Computed values

compound & symmetry & theory & computed energy band gap [eV] \\
\hline
Zr2Mn3Si4 & P21/c & r2SCAN & 0.00 \\
Gd2C2BrCl & Cm & HSE06 & 0.00 \\
La-Rh-Sn compound LaRh₅Sn₂ & Immm & r2SCAN & 0.00 \\
Ca₂Mn₉O₁₃ (calcium manganese oxide) & P-1 & HSE06 & 0.00 \\
Pb₂Ti₃O₈ (lead titanium oxide) & C2/m & GW (G0W0@r2SCAN) & 3.20 \\
Tl2YPaSe4 & P2/m & HSE06 & 0.00 \\
KAlAs2O7 & P-1 & HSE06 & 5.45 \\
NaAg₂GaF₈ (sodium silver gallium fluoride) & C2/m & HSE06 & 2.84 \\
Y-Hf-Pt compound YHfPt & Pnma & r2SCAN & 0.00 \\
BaFe₂O₁₂Se₄ & P2/c & HSE06 & 3.51 \\
InO₂₄P₆Ta₃ & Pc & HSE06 & 5.47 \\
Al₂H₄O₉Si₂ & Cc & HSE06 & 7.13 \\